Formula & System & Functional & Remark & Result \\
\hline
amorphous ZrO2 & reaction Zr-O + CH3OH → Zr-OCH3 + H-O of one molecule with one Zr-O bond, at one 2.05 Å bond picked as typical, with the attacked Zr bonded to 6 O, and the leaving O to 3 Zr at angles of 99° and 125° to the bond, before the molecule comes & r2SCAN+rVV10 & a learned potential made the glass & net Bader charge of the zirconium atom under attack 2.68 e; Bader charge on the leaving O atom -1.32 e \\
slab model of the orthorhombic Pca21 Hf$_{0.5}$Zr$_{0.5}$O$_2$ (011) surface (free-standing, 8 cation layers) & 4 H$_2$O adsorbed for every 37 Å² of each face, alternately stacked Hf and Zr planes, polar direction parallel to c & one-shot HSE06 on r2SCAN+rVV10 orbitals and geometries & the same calculation in r2SCAN+rVV10 missed its lab check; includes the effect of the field from its faces' net charge; the bare film is only metastable & average adsorption energy E$_{ads}$ per H$_2$O molecule, referenced to the clean slab (negative if favourable) -1.077 eV \\
uncharged aqueous species [Sr(C$_3$H$_2$O$_4$)(H$_2$O)$_7$] & square antiprismatic, singlet, ligand bound by 1 carboxyl O; ligand, in any protonation state: malonate & ωB97M-V/SMD//B3LYP-D4 with no outer waters & - & orbital energy of the HOMO -9.622 eV; energy of the lowest unoccupied molecular orbital (which may be diffuse) 0.386 eV; continuum solvation energy -344.7 kJ/mol; electric dipole moment (μ) 32.17 D \\
F-43m AlP containing 7.6×10²⁰ cm⁻³ of Se_P defects (3.12% of P sites) & periodic dopants in the neutral charge state, lattice vectors of the r2SCAN-relaxed undoped host, spin-orbit effects omitted & TASK on r2SCAN geometries & the same calculation in HSE06 missed its lab check & computed change in the gap between the host-like VBM and CBM on doping -0.017 eV \\